DFT results

r2SCAN+D3(BJ)-ATM predicts that monoclinic HfS8Sn2Zr (Pm) has a volume of 23 A^3/atom.